## bare, unpassivated NiSi(010) (space group No. 62, Pnma setting, b shortest), surface Si atom (bonded to 4 Ni and Si, and to Ga of the adsorbate; 0.2 Å above the adsorbate-free surface's top heavy atom) beside intact adsorbed GaCl3, adsorbed at a surface density of 0.89 × 10¹⁴ per cm²
r²SCAN+rVV10 results
remark: the thin slab distorts; the surface is metastable, as it has a lower form; partly dissociated, with a bond stretched by over 18%; at best metastable, as a reacted form is lower
shortest bond length Si-Ni: 2.28 Å
longest bond length Si-Ni: 2.44 Å
bond length Si-Si: 2.48 Å
bond length Si-Ga (to the adsorbate): 2.40 Å